## rock-salt GaN [Fm-3m], (110) surface, 4.5 Å film
r2SCAN results
average nearest-neighbor distance: 2.066 Å
film thickness measured between the outermost atomic centers: 2.892 Å
shortest interatomic distance d_min: 2.052 Å

## FrAlGe [#129], (101) surface, film 7.9 angstroms in thickness
r2SCAN results
average nearest-neighbor distance: 2.888 Å
film thickness measured between the outermost atomic centers: 8.656 Å
shortest interatomic distance d_min: 2.480 Å

## PdAuCuSn2, slab cut parallel to the (11-20) plane, around 9 Å in thickness, indices relative to the ordered structure's axes, outermost Sn exchanged for Sb
PBEsol results
average nearest-neighbor distance: 2.645 Å
geometric thickness (center to center of the outermost atoms): 7.087 Å
substituent–host NN distance in the slab: 2.577 Å

## Ti3Ru2 [#123], (110) surface, film 8.6 angstroms in thickness
r2SCAN results
average nearest-neighbor distance: 2.572 Å
film thickness measured between the outermost atomic centers: 6.511 Å
shortest interatomic distance d_min: 2.516 Å

## CoPtSi2 [#4], (001) surface, film 14.1 angstroms in thickness
r2SCAN results
average nearest-neighbor distance: 2.337 Å
film thickness measured between the outermost atomic centers: 13.31 Å
shortest interatomic distance d_min: 2.241 Å

## NbPd4 [#87], (100) surface, film 15.6 angstroms in thickness
r2SCAN results
average nearest-neighbor distance: 2.709 Å
film thickness measured between the outermost atomic centers: 14.91 Å
shortest interatomic distance d_min: 2.650 Å

## Ta3Mo2Rh [P4/mmm], (101) surface, 9.1 Å film
r2SCAN results
average nearest-neighbor distance: 2.646 Å
film thickness measured between the outermost atomic centers: 7.754 Å
shortest interatomic distance d_min: 2.570 Å

## Y2Hf2N3 [C2/m], (010) surface, 5.0 Å film
r2SCAN results
average nearest-neighbor distance: 2.163 Å
film thickness measured between the outermost atomic centers: 3.471 Å
shortest interatomic distance d_min: 2.052 Å

## Sc5RuAl4 [P4/mmm], (110) surface, 4.7 Å film
r2SCAN results
average nearest-neighbor distance: 2.831 Å
film thickness measured between the outermost atomic centers: 3.087 Å
shortest interatomic distance d_min: 2.640 Å

## TaIr8 [#139], (110) surface, film 11.6 angstroms in thickness
r2SCAN results
average nearest-neighbor distance: 2.687 Å
film thickness measured between the outermost atomic centers: 9.548 Å
shortest interatomic distance d_min: 2.661 Å

## Nb5Ga3 [#140], (101) surface, film 11.3 angstroms in thickness
r2SCAN results
average nearest-neighbor distance: 2.662 Å
film thickness measured between the outermost atomic centers: 9.873 Å
shortest interatomic distance d_min: 2.518 Å

## BaPtGa3 [#107], (100) surface, film 13.4 angstroms in thickness
r2SCAN results
average nearest-neighbor distance: 2.719 Å
film thickness measured between the outermost atomic centers: 11.62 Å
shortest interatomic distance d_min: 2.521 Å

## ZrPtGe [P63mc], (11-20) surface, 6.4 Å film
r2SCAN results
average nearest-neighbor distance: 2.590 Å
film thickness measured between the outermost atomic centers: 4.861 Å
shortest interatomic distance d_min: 2.523 Å

## La3Co2Ge4 [#12], (010) surface, film 6.2 angstroms in thickness
PBEsol results
average nearest-neighbor distance: 2.527 Å
film thickness measured between the outermost atomic centers: 4.615 Å
shortest interatomic distance d_min: 2.334 Å

## Mg4Rh3Cu [I4/mmm], (100) surface, 8.7 Å film
r2SCAN results
average nearest-neighbor distance: 2.620 Å
film thickness measured between the outermost atomic centers: 6.918 Å
shortest interatomic distance d_min: 2.569 Å

## MgHg2Te3 [#44], (010) surface, film 20.6 angstroms in thickness
HSE06 results
average nearest-neighbor distance: 2.798 Å
film thickness measured between the outermost atomic centers: 18.80 Å
shortest interatomic distance d_min: 2.767 Å